KHf<sub>4</sub>Se<sub>8</sub> (R-3m, No. 166) (element: Se) was studied in r2SCAN, where its mean screening shift of Se 3d5/2 equals 0.40 eV.